Compound; Case; Functional; E_vac − E_CBM [eV]
cubic CaTiO3 (210) surface; TiO2-terminated, with CaO beneath, from the bulk band edges; hybrid DFT (HSE06); 3.23